{"compound": "rhombohedral GeSb2S2Te2", "space_group": "No. 160", "system": "2D sheet, 1L", "method": "rVV10", "remark": "doubtful", "ionization energy [eV]": 6.36}
{"compound": "HfTaNb4N6", "space_group": "Pm", "method": "GGA-PBE", "D(E) averaged from about 0.4 eV below to about 0.4 eV above EF [states/eV per atom]": 0.288}
{"compound": "Bi4P4TeS5", "space_group": "P2/m", "method": "GGA-PBEsol", "average distance d_avg from Te to the 3 nearest atoms [angstrom]": 2.932, "average distance d_avg from S to the 3 nearest atoms [angstrom]": 2.457}
{"compound": "hexagonal Ga2InAu2", "space_group": "No. 194", "system": "(0001) facet, 6.4 Å thick layer", "method": "r²SCAN", "calculated energy gap [eV]": 0.00}
{"compound": "rhombohedral Sn4C3Ge", "space_group": "No. 160", "system": "Sn_Ge⁰, simulation box of 32 atoms", "method": "GGA-PBE", "D(E) averaged from about 0.4 eV below to about 0.4 eV above EF [states/eV per atom]": 0.223}
{"compound": "orthorhombic Cs4Ag2SbBi", "space_group": "No. 38", "method": "GGA-PBE", "hole conductivity effective mass (directional harmonic mean) [m₀]": 1.445}
{"compound": "rhombohedral PbK2P3", "space_group": "No. 166", "method": "PET-OMat-S (machine-learned potential)", "Debye temperature from elastic wave velocities [K]": 248.0}
{"compound": "wurtzite aluminium phosphide", "system": "(11-20) facet, 9.7 Å thick layer", "method": "SevenNet-0 (machine-learned potential)", "surface energy γ [J m-2]": 0.78}